Formula & Space group & Theory & Incompressibility [GPa] \\
\hline
Rh$_4$Ni & C2/m & PET-OMat-S (machine-learned potential) & 232 \\